Simulation summary

optB88-vdW predicts that Al6AsP2Sb3 (Cm) (-0.8% uniaxial strain along [001]) (remark: doubtful: it includes the strain energy of another functional's geometry) has a strain energy of 0.498 meV/atom.
MACE-MPA-0 (machine-learned potential) predicts that LaPt3B (P6/mmm) has a mean atomic volume of 17 Å3/atom.